Q: What does B3LYP-D4/C-PCM give for the transition state for aqueous cleavage of the Ta-O bond in the TaO(OH)2-OTaO(OH)2 cluster model of Ta2O5 by OH⁻ (no further explicit waters, etchant at 1 mol/L, hydrolysis; at this point: Ta-O breaks)?
A: The internuclear distance of the scissile Ta–O bond to the leaving group is 2.968 Å and the imaginary-mode frequency ν_i (magnitude) is 61 cm-1.